First-principles data

According to DD-RSH-CAM, Al on Pb's site in galena (PbS) (Fm-3m) has a distance from the Al atom to its nearest neighbour, S (charge +1) of 2.28 Å and a displacement of the Al atom from the lattice site (charge +1) of 0.66 Å.